Computed values

Task: estimate the rSCAN result for K$_{3}$LiI$_{4}$ (Pm$\bar{3}$m) (remark: doubtful: it includes the strain energy of another functional's geometry).
Answer: mixing enthalpy with respect to Fm$\bar{3}$m KI and Fm$\bar{3}$m LiI 58.44 meV/atom